{"compound": "monoclinic HfO₂", "system": "Si_Hf-Ta_Hf pair, charge 0, spin 1/2, about C1 symmetry, nucleus: Hf with 7 O at 2.04 to 2.24 Å, 3.46 Å from the atom with the most spin", "method": "PBEsol on HSE06 geometries", "net spin on the atom (in its Voronoi cell) [electrons]": 0.012}
{"compound": "4H-SiC", "space_group": "P6₃mc", "system": "pair made of sulfur substituting for carbon and vanadium substituting for silicon, 4H polytype, charge +1, spin 1, on the quasi-cubic site of C and the quasi-cubic site of Si, about C3v symmetry, nucleus: V with 4 C at 1.98 to 2.48 Å and 1 S at 2.31 Å, part of the defect and with the most spin", "method": "DD-PBE0 on HSE06 geometries", "net spin on the atom (in its Voronoi cell) [electrons]": 1.722}